* monoclinic SrMg₃GeN₄ (Cm, No. 8): r²SCAN heat of formation -0.8 eV per atom
* monoclinic VTeS (C2/m, No. 12): HSE06 calculated VBM–CBM gap 0.0 eV